| Compound | Case | Theory | Remark | Shortest bond length Hf-O [Å] | Longest bond length Hf-O [Å] | Bond length Hf-Cl (to the adsorbate) [Å] |
|---|---|---|---|---|---|---|
| hydroxylated monoclinic HfO2(-111), with 2.3 terminal OH and 2.3 bridging OH per nm² | surface Hf atom (bonded to 6 O, and to Cl of the adsorbate; 1.8 Å below the adsorbate-free surface's top heavy atom) beside the adsorbed product of the step O-H* + VOCl3 → O-VOCl2* + HCl, coverage 0.76 per nm² | r2SCAN+rVV10 | the product may have lower forms | 2.03 | 2.27 | 2.67 |